## clean (110) surface of tungsten, reaction SiMe2(tBu)(NMe2) → SiMe2(tBu)* + NMe2* (SiMe2(tBu)(NMe2) = (tert-butyl)(dimethylamino)dimethylsilane), surface cell area 1.13 nm², p = 10 Pa
transition-state theory on r2SCAN+rVV10 results
remark: this method missed its lab check on sticking probabilities; with estimated vibrations
log10(ν / s⁻¹) of the reaction out of the adsorbed state at 250 °C: 12.5
base-10 logarithm of the unimolecular rate constant from the adsorbed state in s⁻¹ at 250 °C: 5.8

## clean (111) surface of copper, reaction Al(iBu)3 → Al(iBu)2* + iBu* (Al(iBu)3 = triisobutylaluminium), surface cell area 1.48 nm², p = 10 Pa
transition-state theory on r2SCAN+rVV10 results
remark: this method missed its lab check on sticking probabilities
log10(ν / s⁻¹) of the reaction out of the adsorbed state at 250 °C: 12.3
base-10 logarithm of the unimolecular rate constant from the adsorbed state in s⁻¹ at 250 °C: 10.4